{"formula": "ordered Hg0.25Cd0.75Te (210)", "sg": "P-43m", "case": "outermost layer a half layer of Cd, subsurface a half layer of Te, Cd (out of HgCd) and 2 Te, from the bulk band edges", "xc": "r2SCAN+rVV10", "CBM depth below vacuum [eV]": 4.5}